When CaB4O7 [Pmn21] is calculated with HSE, the formation energy per atom is -2.70 eV/atom. In experiments on CaB4O7 (P21/c), the formation enthalpy is -798.8 kcal/mol, or -2.887 eV/atom (single crystal, 298 K).

When VZrC [P4/nmm] is calculated with GGA-PBE, the formation energy per atom is -0.53 eV/atom.

We ran r²SCAN on PdNi2Mn3As3 [I-4m2] and found that its formation energy per atom is -0.41 eV/atom.

When BeYbO2 [P21/c] is calculated with r²SCAN, the formation energy per atom is -2.92 eV/atom.

When MnRh3Ti2Te3 [Imm2] is calculated with r²SCAN, the formation energy per atom is -0.67 eV/atom.

When Rh3Mn4Te4 [I-42m] is calculated with r2SCAN+rVV10, the formation energy per atom is -0.43 eV/atom.

When Cu4TlS3 [P4/mmm] is calculated with r2SCAN+rVV10, the formation energy per atom is -0.30 eV/atom.

We ran r2SCAN+rVV10 on Ag3TlTe2 [P-1] and found that its formation energy per atom is -0.16 eV/atom.

We ran r2SCAN+U on CsCoO2 [I-42d] and found that its formation energy per atom is -1.37 eV/atom.

When Ni3Sb2S2 [R-3c] is calculated with r²SCAN, the formation energy per atom is -0.29 eV/atom.

We ran r2SCAN+U on Ni3CuO4 [C2/m] and found that its formation energy per atom is -1.08 eV/atom.

When NdSBr [P21/c] is calculated with r²SCAN, the formation energy per atom is -2.33 eV/atom.

When CoFeO2(OH)2 [Pm] is calculated with r2SCAN+rVV10, the formation energy per atom is -1.33 eV/atom.

When hexagonal FeInO3 [P63/mmc] is calculated with r2SCAN+rVV10, the formation energy per atom is -1.81 eV/atom.

When Cu4CsSb2 [R-3m] is calculated with r2SCAN+rVV10, the formation energy per atom is -0.16 eV/atom.

When TaKN2 [I-42d] is calculated with r²SCAN, the formation energy per atom is -1.11 eV/atom.